Simulation summary

Calculations on RbCdInIBr5 (space group P1) with r²SCAN yield a mean distance from I to its 2 nearest neighbours of 2.937 Å.
With r²SCAN, we obtain for monoclinic Ag3ICl2Br6 (space group No. 12) a mean distance from I to its 2 nearest neighbours of 2.715 Å and a mean distance from Cl to its 2 nearest neighbours of 2.476 Å.
Calculations on monoclinic PtIBrCl (space group No. 5) with r²SCAN yield a mean distance from I to its 2 nearest neighbours of 2.722 Å and a mean distance from Cl to its 2 nearest neighbours of 2.640 Å.
Calculations on monoclinic ordered Hf0.5Zr0.5I2Cl (space group No. 5) with r2SCAN+D3(BJ) yield a mean distance from I to its 2 nearest neighbours of 2.884 Å.